HSE06 run on trigonal RaCa₂As₂ (#164) finished: theoretical band-gap energy = 2.12 eV
r2SCAN shifted to the HSE06 gap run on trigonal TbErCu₂O₄ (#164) (remark: 4f levels left out) finished: direct absorption onset at α = 1 μm⁻¹ = 4.04 eV, theoretical optical absorption onset relative to Eg = 0.10 eV, direct absorption onset at α = 10 μm⁻¹ = 4.09 eV, linear absorption coefficient (direct transitions, 589 nm) = 0.00 per μm, ideal solar cell efficiency for a 0.5 μm thick absorber with direct absorption only = 0.0 %